DFT results

* TaF5 adsorbed on the bare (111) facet of Ir, molecularly adsorbed at 0.98 per nm²: r2SCAN+rVV10 min. d(Ta–Ir), adsorbate Ta to surface Ir 2.72 Å, min. d(F–Ir), adsorbate F to surface Ir 2.19 Å, maximum change in Ta–F bond length upon adsorption 0.169 Å